Simulation summary

We ran r2SCAN meta-GGA on hexagonal TaS2 in P63/mmc (lattice fixed to that of TaSe2) and found that its electronic DOS in a window of about ±0.2 eV centered on the Fermi energy is 0.801 states/eV per atom.